Task: estimate the r²SCAN+rVV10 result for Mo3CsTe3 (space group P6_3/m).
Answer: theoretical density 6.53 g/cm^3, energy above the convex hull of competing phases -48 meV atom⁻¹, cohesive energy (E_coh) 4.36 eV/atom and N(E_F) 0.12 per eV per atom

Task: estimate the DFT-r2SCAN result for Tc2TaZr (space group Fm-3m).
Answer: theoretical density 11.65 g/cm^3, cohesive energy (E_coh) 7.04 eV/atom and N(E_F) 0.77 per eV per atom

Task: estimate the DFT-r2SCAN result for Pt10Sc9 (space group P4/m).
Answer: theoretical density 11.49 g/cm^3, cohesive energy (E_coh) 6.12 eV/atom and N(E_F) 0.461 per eV per atom

Q: What does DFT-r2SCAN give for Nb11CoAs4Te12 (space group Pm)?
A: The theoretical density is 7.08 g/cm^3, the energy above the convex hull of competing phases is 48 meV atom⁻¹, the cohesive energy (E_coh) is 4.64 eV/atom and the N(E_F) is 0.35 per eV per atom.